With r2SCAN, we obtain for Al₄AgPd₃Sr₂ [P-4m2] a R(450 nm) of 65 %, a R(550 nm) of 73 %, a R(633 nm) of 71 % and a R(650 nm) of 71 %.

Calculations on BiSnPt₂Ba [P2₁/m] with r²SCAN+rVV10 yield a formation enthalpy of -0.80 eV atom⁻¹.